DFT results

At the r2SCAN+rVV10 level, La3SnSb2 (Immm) shows an imaginary part of the dielectric constant due to interband transitions at 0.5 eV of 15, an imaginary part of the dielectric constant due to interband transitions at 0.75 eV of 15, an imaginary part of the dielectric constant due to interband transitions at 1 eV of 14, an imaginary part of the dielectric constant due to interband transitions at 1.25 eV of 10, an imaginary part of the dielectric constant due to interband transitions at 1.5 eV of 9.6 and an imaginary part of the dielectric constant due to interband transitions at 2 eV of 8.7. At the r²SCAN level, NiAuSn₆ (R-3, no. 148) shows a ⟨V_Bader⟩(Ni) of 15.5 Å^3, a ⟨V_Bader⟩(Au) of 25.7 Å^3 and a ⟨V_Bader⟩(Sn) of 25.1 Å^3. According to r2SCAN+rVV10 shifted to the HSE06 gap, SrAu₂GeSe₂S₂ (C2, no. 5) has a b-axis refractive index at 589 nm of 2.71, a refractive index at 589 nm in a direction 4° from the a axis of 2.93 and a n(589 nm) nearly ⊥ ab of 3.01. According to r²SCAN, Ti2VPt (P42/mmc) (remark: metallic, and in good metals electrons carry most of the heat) has a ratio of bulk to shear moduli (K/G) of 1.90, a longitudinal wave speed cL of 5.43 km s⁻¹, a shear-wave speed cs of 3.02 km s⁻¹, a Debye velocity of 3.36 km s⁻¹, a Debye temperature (ΘD) of 405 K and a minimum phonon thermal conductivity of 1.0 W/m-K. At the r²SCAN level, Sr₄CuTi₃O₁₂ (Im-3m, no. 229) shows a Fermi-level density of states of 0.29 per eV per atom. According to r²SCAN, YPt₆In (P4/mmm, no. 123) has an In 5p orbital occupancy per atom of 2.0 and an In 5p-band center vs. EF (occupied states) of -4.74 eV. At the r²SCAN level, Pd4CuTe (Cmcm) shows an unscreened Drude plasma frequency ħω_p of 3.44 eV, a smallest principal value of unscreened ħω_p of 3.09 eV, a localised surface plasmon Q factor (−ε1/ε2) for 633 nm light of 0.33, an opaque-surface solar absorptance α_sol of 37 %, a luminous transmittance of a 10 nm thick film of 24 % and a hyperbolic window width of 0.00 eV. According to r2SCAN+rVV10 shifted to the HSE06 gap, C18H18O5 (C2) has a long-wavelength limit of the optical refractive index n∞ of 1.80, a high-frequency dielectric constant ε∞ of 3.24, an optical constant n at 589 nm of 1.87, a Δn (long-wavelength limit) of 0.103, a Δn at 589 nm of 0.134 and an Abbe number Vd of 14. At the r²SCAN level, LaYRu₄P₄ (P4/mmm, no. 123) shows a formation enthalpy of -1.1 eV atom⁻¹. According to r²SCAN, RhIrZn2 (Cm) has an ε′(633 nm) of -0.05 and an ε2 at 633 nm of 27. At the r2SCAN+U+rVV10 level, NiAu₂F₈ (C2, no. 5) shows a ratio of bulk to shear moduli (K/G) of 2.63, a longitudinal wave speed cL of 3.08 km s⁻¹, a shear-wave speed cs of 1.55 km s⁻¹, a Debye velocity of 1.73 km s⁻¹, a Debye temperature (ΘD) of 215 K and a minimum phonon thermal conductivity of 0.60 W/m-K. At the r2SCAN+rVV10 level, Cs₂CaCl₃F (Immm, no. 71) shows a cesium electric field gradient (Vzz) of 3.14 ×10²¹ V/m², an EFG asymmetry (Cs) of 0.49, a Cs quadrupolar coupling constant CQ (absolute value) of 0.260 MHz, a highest-frequency Cs NQR line of 0.054 MHz, a calcium electric field gradient (Vzz) of -4.78 ×10²¹ V/m² and an EFG asymmetry (Ca) of 0.08. According to r²SCAN, SrPdGaSi2 (I-4m2) has a 4d-projected local density of states at the Fermi level per eV per strontium atom of 0.24, a 4d-projected local density of states at the Fermi level per eV per palladium atom of 0.19, a 4s-projected local density of states at the Fermi level per eV per gallium atom of 0.045, a 4p-projected local density of states at the Fermi level per eV per gallium atom of 0.096 and a 3p-projected local density of states at the Fermi level per eV per silicon atom of 0.23. According to r²SCAN, CaLa₂Ni₆Pt₃ (R-3m, no. 166) has a free-carrier plasma frequency of 2.63 eV, a √⟨v_F²⟩ of 2.89 ×10⁵ m/s, a λ × ρ0 of 22.1 ×10⁻¹⁶ Ω m², a ħω_p,min of 2.21 eV, a largest principal plasma frequency of 2.82 eV and a ρ × λ (best axis) of 20.2 ×10⁻¹⁶ Ω m². According to r2SCAN+U shifted to the HSE06 gap, NaV₆O₁₁ (Cmc2₁, no. 36) has a calculated absorption onset relative to the band gap of 0.03 eV, a photon energy hν at the 10 per micron onset of direct absorption of 1.53 eV, a 589 nm absorption coefficient due to k-conserving transitions of 26 per μm and an ideal solar cell efficiency for a 0.5 μm thick absorber with direct absorption only of 32.0 %. At the r2SCAN+U level, BaLaFeO4 (Pnma) shows an n-type DOS effective mass of 12 mₑ, an effective density of states in the conduction band at 300 K of 1e+21 per cm³, an energy of the next same-spin conduction band above the lowest conduction band of 0.00 eV, a mh of 3.4 mₑ, a valence band DOS mass of 4.2 mₑ and a valence-band effective DOS at 300 K of 2.2e+20 per cm³.